Computed values

enargite-type Cu<sub>3</sub>PSe<sub>4</sub>, palladium replacing copper (site 1 of 2), sublattice concentration 1/12 by r2SCAN -> energy of substitution 0.62 eV
CsClF<sub>6</sub> (R-3m) by PBEsol -> min. optical phonon freq. at Γ (imag. as negative) 34.27 1/cm